Calculated properties

Calculations on a Mo atom (bonded to 2 O and 2 Cl, and to 2 O of the surface) of intact adsorbed MoO2Cl2 on a-Ta₂O₅ (4.7 OH/nm²) (coverage 0.79 per nm²) with r2SCAN ΔSCF on r2SCAN+rVV10 geometries (remark: not checked against measurements; one small patch, and a learned potential made the glass; the surface is metastable, as it has a lower form; less sure for a transition metal in a compound) yield an initial-state component of the Mo 3d5/2 chemical shift with respect to molybdenum bonded to 2 oxygen and 2 chlorine atoms in gaseous MoO₂Cl₂ of -0.34 eV.
With r2SCAN ΔSCF on r2SCAN+rVV10 geometries, we obtain for a Mo atom (bonded to 2 O and 2 Cl, and to O of the surface) of intact adsorbed MoO2Cl2 on bare bixbyite In2O3(111) (coverage 0.56 per nm²) (remark: not checked against measurements; at best metastable, as a reacted form is lower; less sure for a transition metal in a compound) an initial-state component of the Mo 3d5/2 chemical shift with respect to molybdenum bonded to 2 oxygen and 2 chlorine atoms in gaseous MoO₂Cl₂ of 0.08 eV.